Calculated properties

Within PBEsol, Sn₃N₄ (tin(IV) nitride) (Pnma, No. 62) (remark: doubtful) is found to have a hole mass (harmonic mean over directions) of 0.913 m_e. Within r²SCAN, Mg2SSe (I41/amd) is found to have a formation energy of -1.56 eV per atom. Within rev-vdW-DF2, InB₇P₆As₂ (P3m1, No. 156) (+1.6% biaxial strain in the (0001) plane) is found to have a volume of 14.2 Å³ per atom. Within HSE06, SrSbAsO₆ (P312, No. 149) (+1.5% shear strain between [1-100] and [0001]) is found to have an onset of strong absorption (10 per μm) of 5.903 eV, a reflectance at 589 nm of 7.962 %, a refractive index at 589 nm of 1.786, an extinction coefficient at 589 nm of 0.000, a refractive index at 193 nm of 2.150 and an extinction coefficient at 193 nm of 0.307.